Calculated properties

Ge2HfO12Sr4Ti [P3221, trigonal] by DFT (r2SCAN) => heat of formation -3.00 eV/atom